Calculated properties

amorphous As2Se3, one H2 molecule, at one cell's lowest site, centred 3.09 Å from the nearest atom of the undisturbed glass, closest contact H to Se 2.98 Å / PBE0-D3(BJ) on r2SCAN+rVV10 geometries (remark: not checked against measurements; a learned potential made the glass) / solution energy (from the free gas, negative if bound): -0.14 eV
amorphous SiO₂ surface with 1.4 free OH/nm², etch step (*O)3Si(OH) + HF(g) → (*O)2SiF(OH) + *OH (HF breaking the Si-O back bond), initial d(Si-O) = 1.62, 1.63, 1.65, 1.66 Å at the reacting Si, 1.66 Å bond broken, cell area 1.45 nm² / rev-vdW-DF2//r2SCAN+rVV10 (remark: not checked against measurements; one patch of a glass that a learned potential made; one site of one small amorphous model; the surface is metastable, as it has a lower form) / adsorption energy before reaction (negative if bound): -0.43 eV
CH₃NH* dissociation into CH₃* and NH* on the Al/Ru-terminated RuAl(110) surface / harmonic transition-state theory on rev-vdW-DF2 (remark: this method missed its lab check on barriers) / log10 of the forward rate constant in s⁻¹ (200 °C): 0.2 / log10 of the forward rate constant in s⁻¹ (300 °C): 2.5 / log10 of the forward rate constant in s⁻¹ (400 °C): 4.1 / log10 of the backward rate constant in s⁻¹ (300 °C, per site at unit coverages): -3.6
C substituting for N at the Σ5 (210)[001] symmetric tilt boundary in rocksalt TiN, ground-state solute position, one solute per 0.80 nm² of boundary / r2SCAN / shortest C-Ti distance from the solute: 2.09 Å / Bader charge of the C solute: -2.03 e / Voronoi volume of the C solute: 9.4 Å³
clean (0001) surface of cobalt, Al atom (bonded to 4 Co of the surface) of the adsorbed product of the step AlMe* → Al* + Me* (earlier: AlMe3 monomer dissociates at its bond to Me, then the fragment gives Me to the face), 1.19 nm⁻² coverage / RPBE ΔSCF on r2SCAN+rVV10 geometries (remark: not checked against measurements; the product may have lower forms) / core-level Al 2p3/2 binding-energy shift (relative to Al bonded to 3 C in gaseous AlMe3, after adding the adsorbate-free surface's work function): -2.25 eV
a-InGaZnO (In:Ga:Zn = 3:1:1), O atom (neighbours Ga at 1.88 Å (which has 5 O), Zn at 1.95 Å (4 O), In at 2.11 Å (6 O); 2.21 Å from the defect) at an O vacancy (charge +2; the missing O was bonded to 1 In and 2 Ga; nearest metals Ga at 2.1 Å, Ga at 2.2 Å, In at 2.8 Å, In at 3.4 Å and In at 3.5 Å), broadened by 1 eV, energy scale aligned to the experimental peak of ZnO / r2SCAN with a full core hole (remark: not checked against measurements; a learned potential made the glass) / peak cross-section of the O K-edge absorption (1st of 2 peaks): 1.01 Mb / peak cross-section of the O K-edge absorption (2nd of 2 peaks): 0.78 Mb
one adsorbed Sb atom on an Cu(110) substrate / transition-state theory on PBEsol with r2SCAN+rVV10's prefactor (remark: the same calculation in r2SCAN+rVV10 missed its lab check on barriers) / rate per path of hopping in the second easiest direction (25 °C): 2.3e-14 s⁻¹ / rate per path of hopping in the second easiest direction (100 °C): 3.8e-09 s⁻¹ / rate per path of hopping in the second easiest direction (250 °C): 0.0034 s⁻¹ / rate per path of hopping in the second easiest direction (400 °C): 6.7 s⁻¹
o-HfO₂ (Pca2₁, polar) with 1.56% of O sites vacant and uncompensated, Hf₃₂O₆₃ supercell of a (001) film at 0% biaxial strain, uniform switching path through Pbcm with oxygen crossing the cation planes / PBEsol (remark: not checked against measurements) / switching barrier: 160.9 meV per formula unit / energy of the reversed state relative to the start, with the dopants left in place: 0.0 meV per formula unit / spontaneous polarization (half the charge switched along c): 67.1 μC/cm²
cubic indium oxide, F in an interstitial position paired with a Zn dopant on an In site, charge -1, spin 1/2, on the In site with 6 O at a mean 2.18 Å, about C1 symmetry, nucleus: In with 6 O at 2.15 to 2.24 Å, 4.51 Å from the atom with the most spin / PBEsol on HSE06 geometries / quadrupole coupling eQVzz/h of ¹¹⁵In: -106 MHz / net spin on the atom (in its Voronoi cell): 0.002 electrons
gaseous Zn(NCO), name: (isocyanato)zinc / G0W0@ωB97X-D3(BJ)//ωB97X-D3(BJ) (remark: not checked against measurements) / binding energy of occupied level 13 (counted from the highest, with levels of like energy grouped): 33.1 eV
perovskite BaTiO3 with 1 W for Ti and 1 Ba vacancy in 8 formula units, lowest arrangement found, stress-free, space group R3m, pseudocubic axes a ≤ b ≤ c, single domain at 0 K and fixed strain / LDA (remark: the same calculation in r2SCAN+rVV10 missed its lab check; the cell is polar, so this may be a frozen ferroelectric's response) / mean static permittivity: 90.9 / static permittivity along a: 90.9 / static permittivity along b: 90.9 / static permittivity along c: 90.9
gaseous YCl2(NMe3), name: dichloro(trimethylamine)yttrium / ωB97M-V//ωB97X-D3(BJ) (remark: not checked against measurements) / adiabatic ionization energy: 5.29 eV